First-principles data

Formula & Symmetry & Case & Theory & Remark & Result \\
\hline
MgIn$_{3}$ & Pm$\bar{3}$m & - & DFT-r2SCAN & - & temperature coefficient of resistance (TCR) at room temperature 0.34 % per K; resistivity ρ at T = 77 K 1.8 μΩ-cm; lowest 8 nm nanowire resistivity among the three axes at room temperature 20 μΩ-cm; current-weighted MFP at room temperature 12 nm; Drude relaxation time at room temperature 7.8 fs; κ$_{el}$ at room temperature from the Wiedemann–Franz relation 88 W/m·K \\
Ta2O5 & Cmcm & at 600 K & DFT-r2SCAN & - & median MFP of heat-carrying phonons 13 nm; median group velocity of heat-carrying phonons 2.6 km s⁻¹; median phonon lifetime (heat-carrying modes) 5.1 ps \\
HgSO$_{4}$ & Pmn2$_{1}$ & hole transport & r2SCAN + SOC & - & thermoelectric power (TEP) at 900 K with doping of 1e+18 per cubic centimetre 810 μV K⁻¹; thermoelectric power (TEP) at 900 K with doping of 1e+19 per cubic centimetre 612 μV K⁻¹; thermoelectric power (TEP) at 900 K with doping of 1e+20 per cubic centimetre 413 μV K⁻¹; thermoelectric power (TEP) at 900 K with doping of 1e+21 per cubic centimetre 215 μV K⁻¹ \\
CsSmMnSe3 & Cmcm & - & r2SCAN+rVV10 & - & Cs-projected mean phonon frequency 56 1/cm; Sm-projected mean phonon frequency 105 1/cm; Mn-projected mean phonon frequency 170 1/cm; Se-projected mean phonon frequency 133 1/cm \\
Li$_{6}$Si$_{2}$O$_{7}$ & P$\bar{4}$2$_{1}$m & - & DFT-r2SCAN & - & Li-projected mean phonon frequency 408 1/cm; Si-projected mean phonon frequency 590 1/cm; O-projected mean phonon frequency 480 1/cm \\
SrSnOTe & Pnma & hole transport & r2SCAN + SOC & - & thermoelectric power (TEP) at room temperature with doping of 1e+18 per cubic centimetre 473 μV K⁻¹; thermoelectric power (TEP) at room temperature with doping of 1e+19 per cubic centimetre 276 μV K⁻¹; thermoelectric power (TEP) at room temperature with doping of 1e+20 per cubic centimetre 103 μV K⁻¹; thermoelectric power (TEP) at room temperature with doping of 1e+21 per cubic centimetre 24 μV K⁻¹ \\
diamond cubic Sn & - & electrons in the conduction band & r2SCAN + SOC & The undoped crystal's own electrons and holes change the coefficient by 10 μV/K or more up to 10¹⁹ per cm³ at 300 K, up to 10²⁰ at 600 K and up to 10²⁰ at 900 K, and the second set's often at heavier doping and lower temperature too. Those values hang on the overlap, and on giving electrons and holes the same relaxation time. r2SCAN can close a real gap. HSE06 gives these bands no gap & maximum PF/τ at room temperature 10 ×10¹⁰ W/(m K² s); maximum PF/τ at 600 K 33 ×10¹⁰ W/(m K² s); maximum PF/τ at 900 K 63 ×10¹⁰ W/(m K² s) \\
ordered W$_{0.5}$Mo$_{0.5}$Se$_{2}$ & P$\bar{6}$m2 & - & HSE06 + SOC & - & σ/τ at zero doping and T = 600 K 4.2e-05 ×10¹⁸ per Ω m s; σ/τ at zero doping and T = 900 K 0.0045 ×10¹⁸ per Ω m s \\
BaAl$_{2}$Se$_{2}$S$_{2}$ & Cccm & - & r2SCAN+rVV10 & - & maximum phonon wavenumber 493 1/cm; ⟨ω$_{ph}$⟩ 214 1/cm; first-moment Debye temperature 411 K; maximum phonon gap 49 1/cm; ZPVE 39.8 meV per atom; gravimetric heat capacity at constant volume (298 K) 0.377 J/(g K) \\
Ru$_{2}$TiSi & Fm$\bar{3}$m & - & DFT-r2SCAN & - & ⟨ω$_{ph}$⟩ 247 1/cm; first-moment Debye temperature 473 K; maximum phonon gap 0 1/cm; ZPVE 45.9 meV per atom; gravimetric heat capacity at constant volume (298 K) 0.317 J/(g K) \\
CaSc$_{2}$O$_{4}$ & Fd$\bar{3}$m & electrons in the conduction band & HSE06 + SOC & - & thermoelectric power (TEP) at 900 K with doping of 1e+18 per cubic centimetre -677 μV K⁻¹; thermoelectric power (TEP) at 900 K with doping of 1e+19 per cubic centimetre -479 μV K⁻¹; thermoelectric power (TEP) at 900 K with doping of 1e+20 per cubic centimetre -284 μV K⁻¹; thermoelectric power (TEP) at 900 K with doping of 1e+21 per cubic centimetre -114 μV K⁻¹ \\
YScO3 & P63/mmc & - & DFT-r2SCAN & - & strongest infrared line wavenumber 313 1/cm; integrated IR intensity (strongest peak) 2041 km/mol; IR intensity summed over all modes 4888 km/mol; highest infrared-active longitudinal optical mode frequency 696 1/cm \\